Computed values

At the transition-state theory on optB88-vdW//r2SCAN+rVV10 level, tetrakis(dimethylamido)hafnium adsorbed on a full inhibitor layer of trimethoxy(phenyl)silane (bound by SiPh(OMe)3 + H* → SiC8H11O2* + CH4O; 2.1 per nm²) on amorphous SiO₂ with 4.1×10¹⁴ OH/cm² (1.45 nm² periodic slab model) (remark: not checked against measurements; one patch of a glass that a learned potential made; the slab has a lower form; with estimated vibrations) shows an activation energy for molecular desorption from the Arrhenius equation at 250 °C of 1.03 eV, a log10[k_des,mol (s⁻¹)] at 150 °C of 6.8, a log10[k_des,mol (s⁻¹)] at 250 °C of 9.2 and a log10[k_des,mol (s⁻¹)] at 350 °C of 10.8.
According to transition-state theory on rev-vdW-DF2//r2SCAN+rVV10, 1,3-dimethylimidazol-2-ylidene adsorbed on amorphous Si3N4 with 4.3 NH2 and 4.3 NH per nm² (1.16 nm² cell) (remark: not checked against measurements; one patch of a glass that a learned potential made; the slab has a lower form) has an activation energy for molecular desorption from the Arrhenius equation at 250 °C of 0.78 eV, a log10[k_des,mol (s⁻¹)] at 150 °C of 7.1, a log10[k_des,mol (s⁻¹)] at 250 °C of 8.9, a log10[k_des,mol (s⁻¹)] at 350 °C of 10.1 and a log10[k_des,mol (s⁻¹)] at 450 °C of 10.9.